{"formula": "zinc-blende AlP", "sg": "F-43m", "case": "interstitial N", "xc": "DFT-HSE06", "dNN(N–P) at q = +2 [Å]": 1.64, "dNN(N–P) at q = +1 [Å]": 1.61, "dNN(N–P) at q = 0 [Å]": 1.65, "dNN(N–P) at q = -1 [Å]": 1.71}